DFT results

* CuPt-ordered Ga2PAs, neutral vacancy on the phosphorus sublattice, 28-atom cell, from the pure elements: PBEsol+D3(BJ) E_f 3.44 eV
* AgAsO2 [C2], (001) surface, 6.3 Å film: DFT (PBEsol) mean distance to the closest neighbouring atom 1.898 angstrom, film thickness (nucleus to nucleus) 3.915 angstrom, minimum atomic pair distance r_min 1.713 angstrom
* InMo [#221]: optB88-vdW cell volume per atom 18.5 Å³/atom
* LiBiCl2Br2 [#65], 2D sheet, 2 layers: r2SCAN+rVV10 ionization potential 7.03 eV